Computed values

hexagonal ScIn3C3 (11-20) surface (P-6m2, hexagonal), film thickness 7.6 Å by GGA-PBEsol => density of electronic states g(E) within roughly 0.2 eV on either side of the Fermi level 0.329 states/eV per atom
monoclinic Si5GeN8 (Cc, monoclinic) by HSE06 hybrid DFT => calculated max. energy gap near EF 5.850 eV, calculated energy gap between occupied and unoccupied states 5.850 eV
monoclinic Hf2Zr2Se5Te3 (Pm, monoclinic), ultrathin sheet, 1L by optB88-vdW (remark: doubtful: the k-mesh, or the interpolation on it, may be too coarse) => density of electronic states g(E) within roughly 0.2 eV on either side of the Fermi level 0.139 states/eV per atom
Re3Co, (10-10) surface slab, film thickness ~9 Å by DFT-LDA => unit-cell edge length a 4.278 angstrom, cell parameter along the b axis 5.328 angstrom, mean distance to the closest neighbouring atom 2.572 angstrom, geometric thickness (center to center of the outermost atoms) 7.440 angstrom